Calculated properties

Task: estimate the r²SCAN+rVV10 result for a β-Ga2O3 film (C2/m phase, (010) orientation, free-standing, 10 cation layers) (indexing cell: 12.2 × 3.0 × 5.8 Å, surface substitution: 3 O by 2 N, substitutions per face: 2 per 69 Å² cell) (remark: not checked against measurements; it may have no barrier to the lower form; only metastable).
Answer: effective coordination number in cation layer 7, counted from the surface with the higher vacuum level 4.8, effective coordination number in cation layer 8, counted from the surface with the higher vacuum level 4.6, effective coordination number in cation layer 9, counted from the surface with the higher vacuum level 4.4 and effective coordination number in cation layer 10, counted from the surface with the higher vacuum level 3.5

Task: estimate the r²SCAN+rVV10 result for an isolated slab with 8 metal-atom layers built from bulk ferroelectric Pca21 Hf0.5Zr0.5O2 in the (011) orientation (alternating hafnium and zirconium planes, polar direction c, 1 by 2 cell of area 75 Å² in which the positive face gains 3 OH⁻ and the negative face gains 3 H⁺) (remark: not checked against measurements; it may have no barrier to the lower form; only metastable).
Answer: ECN of cation layer 7 from the P+ surface 6.5 and ECN of cation layer 8 from the P+ surface 5.3

Q: What does r²SCAN+rVV10 give for a free-standing (110) film of 8 cation layers cut from tetragonal (P42/nmc) HfO2 (indexed on a 3.6 × 3.6 × 5.2 Å cell, in-plane lattice relaxed, with areas as cut, bare) (remark: not checked against measurements)?
A: The effective coordination number in cation layer 7, counted from the surface with the higher vacuum level is 6.3 and the effective coordination number in cation layer 8, counted from the surface with the higher vacuum level is 4.8.